Ca2AgBiS4 (Fmm2), Ca vacancy, in the growth that favours it most; r2SCAN with HSE06 band edges (remark: further charges may be stable); defect formation energy at the valence band maximum (q = +2) 1.89 eV; defect formation energy at the valence band maximum (q = -1) 1.21 eV; defect formation energy at the valence band maximum (q = -2) 1.49 eV
Zr₃Au₂Al (Fd-3m), (100) slab, outermost layer a half-occupied layer of Zr, subsurface 4 Zr; DFT (r2SCAN); electron work function 3.6 eV